{"compound": "SbOCl", "space_group": "P4/nmm, #129", "method": "DFT-PBEsol", "crystal density [g cm⁻³]": 5.440, "nearest-neighbor distance averaged over all atoms [angstrom]": 2.481, "unit-cell parameter a [angstrom]": 3.748, "c-axis lattice parameter [angstrom]": 7.526, "Sb-site bond length averaged over the 4 nearest neighbours [angstrom]": 2.241, "experiment": "SbOCl (P21/c): density 4.31 g/cm³"}
{"compound": "CaPdAlGe", "space_group": "R3m, #160", "method": "DFT-PBEsol", "formation energy from the elements [eV atom⁻¹]": -0.63}
{"compound": "NiSbSe4", "space_group": "C2/m, #12", "system": "P = 2 GPa", "method": "DFT (LDA)", "average DOS within approximately ±0.2 eV of the Fermi level [states/eV per atom]": 0.608}
{"compound": "Ti2GaN MAX phase", "method": "TASK", "average DOS within approximately ±0.2 eV of the Fermi level [states/eV per atom]": 0.369}
{"compound": "MnFePtNi9", "space_group": "P4mm, #99", "system": "biaxial ε_∥ = -3.6%, (001) plane", "method": "WC", "magnetization M [μ_B/atom]": 0.96}
{"compound": "Ru3CoNiAl5", "space_group": "P4mm", "method": "PET-OMat-S (machine-learned potential)", "Hill-averaged shear modulus G_H [GPa]": 98.37, "E_Hill [GPa]": 249.3, "single-crystal elastic constant C11 [GPa]": 270.9, "single-crystal elastic constant C12 [GPa]": 127.1, "single-crystal elastic constant C13 [GPa]": 127.7, "single-crystal elastic constant C33 [GPa]": 300.1}
{"compound": "Sr2CdGeN", "space_group": "P21/m", "system": "-3% biaxial strain in the (001) plane", "method": "DFT-PBEsol", "remark": "doubtful", "energy relative to the unstrained structure [meV atom⁻¹]": 14.15}
{"compound": "Li2BaSiO4", "space_group": "I-42m, #121", "system": "biaxial ε_∥ = +2%, (100) plane", "method": "GW (G₀W₀@HSE06)", "calculated energy gap [eV]": 7.31}
{"compound": "Nb4ReMo", "space_group": "Cmmm", "system": "at 3 GPa", "method": "DFT-r2SCAN", "first-shell Mo bond distance (max.) [angstrom]": 2.759, "ΔV/V_0 [%]": -1.312}
{"compound": "MnCo2Pt9", "space_group": "P4/mmm, #123", "method": "DFT-HSE06", "calculated energy gap [eV]": 0.00}
{"compound": "Al2B2P3As", "space_group": "P3m1, #156", "method": "DFT-PBEsol", "min. optical phonon freq. at Γ (imag. as negative) [cm-1]": 57.39}
{"compound": "Sc9Al3N2", "space_group": "P-3m1, #164", "system": "P = 4 GPa", "method": "DFT-PBEsol", "cell volume per atom [Å³ per atom]": 17.3}
{"compound": "NbTiIr6", "space_group": "P-6m2", "method": "PET-OMAD-S (machine-learned potential)", "Hill-averaged shear modulus G_H [GPa]": 166.3, "E_Hill [GPa]": 425.1, "single-crystal elastic constant C11 [GPa]": 549.5, "single-crystal elastic constant C12 [GPa]": 221.1, "single-crystal elastic constant C13 [GPa]": 177.9, "single-crystal elastic constant C33 [GPa]": 622.4}
{"compound": "Ti4CoHg3", "space_group": "P4/mmm, #123", "system": "lattice fixed to that of Ti4CoZn3", "method": "r²SCAN+rVV10", "average DOS within approximately ±0.2 eV of the Fermi level [states/eV per atom]": 1.081}
{"compound": "Cs3SbBr6", "space_group": "Fm-3m", "method": "DFT (LDA)", "remark": "doubtful: it includes the strain energy of another functional's geometry", "formation energy from the elements [eV atom⁻¹]": -1.54}
{"compound": "CsIrF6", "space_group": "R-3m, #166", "system": "-0.75% [0001] uniaxial strain", "method": "DFT-r2SCAN", "cell volume per atom [Å³ per atom]": 18.1}